formula; symmetry; case; functional; remark; theoretical shear strength normalised by the shear modulus
GeTe; R3m, no. 160; polar rhombohedral structure, in shear on (10-11) along [-12-10], other stresses relaxed; r²SCAN; "this method missed its lab check; the functionals may not fail in the same way"; 0.053